Computed values

DFT (r2SCAN) run on V5Ir4Pt (P4/mmm, #123), (110) surface, thickness t = 7.7 Å finished: workfunction = 4.88 eV
DFT (PBEsol) run on CaNi2O5 (Pmmn, #59), (100) surface, thickness t = 5.4 Å finished: total magnetic moment per atom = 0.24 μ_B/atom
hybrid DFT (HSE06) run on RuRh2Pd (R-3m, #166), (11-20) surface, thickness t = 6.7 Å finished: workfunction = 4.51 eV
DFT (r2SCAN) run on CsKIn2F6 (R3, #146) finished: bulk elastic modulus = 35 GPa
DFT (r2SCAN) run on Y3Fe4Ga4 (I-43m, #217), (001) surface, thickness t = 7.3 Å finished: total magnetic moment per atom = 0.69 μ_B/atom
r2SCAN+D3(BJ) run on Zr2TiN2 (C2/m) finished: D(E) averaged from about 0.2 eV below to about 0.2 eV above E_F = 0.388 states/eV per atom
MS-PBEl run on V3Mo5N8 (P2/m, #10), neutral vanadium antisite on the molybdenum site (site 1 of 4), 32 atoms/cell finished: D(E) averaged from about 0.4 eV below to about 0.4 eV above E_F = 0.326 states/eV per atom
r2SCAN+rVV10 run on Mn5Ga6 (Immm, #71), (010) surface, thickness t = 9.2 Å finished: workfunction = 4.25 eV
DFT (r2SCAN) run on MgGa2HfO6 (R3, #146), neutral magnesium antisite on the gallium site (Mg_Ga) (site 1 of 2), 40 atoms/cell finished: net spin magnetic moment per cell = 1 Bohr magnetons, highest spin moment of any atom = 0.114 Bohr magnetons
DFT (PBEsol) run on coldwellite (Pd3Ag2S), (001) surface, thickness t = 3.6 Å finished: workfunction = 4.63 eV
AM05 run on BaB2SnO6 (R-3), Nb substituting for Sn, 1 in 4 (remark: doubtful: it includes the strain energy of another functional's geometry) finished: substitution energy E_sub = -2.55 eV
DFT (PBEsol) run on Ga3AlSeTe5 (Cm, #8), (010) surface, thickness t = 8.3 Å finished: ionization potential (IP) = 5.30 eV
DFT (r2SCAN) run on RbKC2O2 (Cmcm, #63) (remark: doubtful: the cell and its end members may not have kept one structure) finished: ΔH_mix relative to KCO (I4/mmm) and RbCO (I4/mmm) = 6.758 meV atom⁻¹
hybrid DFT (HSE06) run on K4LiAg3Ti2S8 (P1, #1) finished: calculated energy band gap = 1.15 eV
DFT (PBEsol) run on Nb3Mo3Al2C4 (P3m1, #156), neutral missing molybdenum atom (v_Mo) (site 1 of 3), 48-atom supercell, elemental reference states finished: E_form = 1.26 eV
DFT (PBEsol) run on chalcopyrite MgGeP2, vanadium substituting for magnesium, 1 of 8 replaced finished: net spin magnetic moment per cell = 3 Bohr magnetons, highest spin moment of any atom = 2.010 Bohr magnetons
DFT (r2SCAN) run on IrRhZnSi (F-43m), (110) surface, 6.3 Å film (remark: doubtful) finished: D(E) averaged from about 0.2 eV below to about 0.2 eV above E_F = 0.453 states/eV per atom
DFT (r2SCAN) run on V5Pt4Ni (P4/mmm, #123) finished: cell parameter a = 2.668 angstrom, c = 19.08 angstrom, theoretical density = 13.38 g/cm3, average nearest-neighbor distance = 2.635 angstrom, shortest interatomic distance = 2.561 angstrom
hybrid DFT (HSE06) run on ZrPbO4 (I41/a, #88), (110) surface, thickness t = 3.7 Å finished: calculated E_g (direct) = 2.459 eV
WC run on Si (P21/m), (001) surface, 15.7 Å film, hydrogen-capped finished: E_vac − E_CBM = 3.95 eV
r2SCAN+D3(BJ) run on SnGeSSe3 (P21/m), sheet, 2 layers finished: cleavage energy = 0.32 J/m²
DFT (PBEsol) run on TaPd9Sb2 (P4/mmm) finished: E_form = -0.43 eV/atom
DFT (r2SCAN) run on Y6Sb5Se (C2/m, #12) finished: D(E) averaged from about 0.4 eV below to about 0.4 eV above E_F = 0.194 states/eV per atom
r2SCAN+rVV10 run on β-AgGaO2, (100) surface, thickness t = 10.9 Å finished: ionization potential (IP) = 5.70 eV